Calculated properties

Crystal	Space group	Case	Method	Remark	Result
FeCo4Pd5PtCu	Pm	-	GGA-PBEsol	-	volume 12.9 Å³ per atom
CaV2O6	C2/c	(110) surface, 14.0 Å film	WC	-	ionization energy 6.61 eV
Na6S2O9	I4/mmm	N substituting for O (6-fold site), 1 in 18	mTASK	-	net spin moment of the cell 1 μB; largest spin moment on one atom 0.597 μB; median energy of the optical transitions 15.42 eV
MnPd6Al	P4/mmm	neutral Mn-on-Pd antisite (next to 4 Mn and 8 Pd), 32-atom cell, from the pure elements	r²SCAN	-	formation energy -0.49 eV
CaPtAl	-	(10-10) film, about 12 Å thick (on the ordered crystal's own axes), with Zr for the outermost Ca	N12	-	density of states within about 0.2 eV of the Fermi level 0.602 states/eV per atom
Zr3CoGe2 (001) surface	Pnma, #62	10.4 Å thick film	HSE	-	work function 4.09 eV
Ti4V2C3N3	P3m1	-	GGA-PBEsol	-	elastic constant C33 545.1 GPa; elastic constant C44 227.8 GPa; Poisson's ratio (Hill average) 0.219
Ti3Mo3Ge2Si	P31m	-	HSE	-	density of states within about 0.4 eV of the Fermi level 0.545 states/eV per atom
Nb2In5	-	(100) film, about 10 Å thick, with Zn for the outermost In	HSE	-	work function 3.97 eV
WCr2	-	(001)-cut slab, thickness: approx. 13 Å	LDA	-	density of states within about 0.2 eV of the Fermi level 0.940 states/eV per atom; spin polarisation near the Fermi level -10.69 %; largest spin moment on one atom 1.601 μB
ordered In0.6Ga0.4P0.8Sb0.2	Cm, #8	-	MACE-MPA-0 (machine-learned potential)	-	shear modulus (Hill average) 30.22 GPa; Young's modulus (Hill average) 78.46 GPa; Poisson's ratio (Hill average) 0.298; Vickers hardness (empirical estimate) 4.564 GPa; longitudinal speed of sound in a polycrystal 4.741 km/s; transverse speed of sound in a polycrystal 2.543 km/s
Pt4Cu5Ge	P-1, #2	-	PET-OMat-S (machine-learned potential)	-	bulk modulus 179 GPa
Hf3RhCo2 (110) surface	P4/mmm, #123	8.9 Å thick film	GGA-PBEsol	-	surface energy 1.79 J/m²
Zr4Ag	I4/m	-	TM	-	density of states within about 0.2 eV of the Fermi level 1.009 states/eV per atom
TiP2S6	R3	neutral Li interstitial, 36-atom cell	rVV10	-	calculated widest gap near the Fermi level 0.997 eV; calculated gap between filled and empty levels 0.113 eV
Ti4NbNi3Ge4	Pm, #6	Pd atom occupying a Ni lattice site (3-fold site), 1/6 substitution	r²SCAN	-	lattice constant a 6.420 Å; lattice constant b 3.694 Å; lattice constant c 7.499 Å; mean distance from the doped site to its 3 nearest neighbours 2.516 Å; change in volume per atom 1.409 %
AgAlTe2 (silver aluminum ditelluride)	P-4m2, #115	-	GGA-PBEsol	-	elastic constant C44 21.46 GPa; Poisson's ratio (Hill average) 0.354; longitudinal speed of sound in a polycrystal 3.651 km/s; transverse speed of sound in a polycrystal 1.738 km/s; elastic Debye temperature 187.4 K
vysotskite (palladium monosulfide)	-	Cr atom occupying a Pd lattice site (site 2 of 3), 1/16 substitution	PBEsol+SOC	-	net spin moment of the cell 3.927 μB; largest spin moment on one atom 3.376 μB; largest orbital moment on one atom, in size 0.024 μB
Mg2Pb3S3Se2	R3m	-	MS2	-	hole mass (harmonic mean over directions) 0.263 m_e
La2YSb2	P4/mbm, #127	-	GGA-PBEsol	without LO-TO splitting	highest zone-center phonon 158 cm⁻¹
MnFe2Ni2	C2/m, #12	-	r²SCAN	doubtful	volume 11.8 Å³ per atom
Ruddlesden-Popper SrGd2Al2O7	-	neutral missing Sr atom, 48-atom supercell	HISS	doubtful	calculated widest gap near the Fermi level 5.418 eV; calculated gap between filled and empty levels 0.238 eV; net spin moment of the cell 54 μB; largest spin moment on one atom 6.930 μB
AlB2P2As	Cmc21	neutral As vacancy, 72-atom cell, from the pure elements	PET-OMat-S (machine-learned potential)	-	formation energy 2.60 eV
D022 niobium trialuminide	-	Zn atom occupying a Nb lattice site, 1/9 substitution	GGA-PBEsol	-	density of states within about 0.4 eV of the Fermi level 0.227 states/eV per atom